Simulation summary

| Crystal | Method | Remark | 0 K thermochemical limit for the reaction [eV] |
|---|---|---|---|
| electron-attachment-induced cleavage of vapor-phase SiCl2I2 into neutral SiCl2I and the atomic iodine anion | ωB97M-V//ωB97X-D3(BJ) | not checked against measurements | 0.04 |